formula, space group, system, method, remark, result, experiment
2H-tungsten(IV) sulfide, -, +0.75% isotropic strain within the (0001) plane, HSE06+D3(BJ), -, theoretical VBM–CBM gap 1.48 eV, "unstrained WS2 (layer-type, P63/mmc): band gap 1.35 eV"
calcium dioxide (CaO₂), C2/c, +2% uniaxial deformation along [010], HSE06+BSE, -, binding energy of the lowest Q = 0 exciton 2.008 eV; lowest optically allowed excitonic transition energy 4.780 eV; index of refraction at 589 nm (excitons included) 1.861, "unstrained CaO2 (tetragonal, I4/mmm): refractive index 1.895 (at 589 nm)"
IrTeI, P3m1, -, rMGGAC, -, theoretical VBM–CBM gap 1.28 eV, -
NaPbTlBr₆, P312, -, r2SCAN, without LO-TO splitting, highest-frequency Γ mode without LO–TO splitting 142 1/cm, -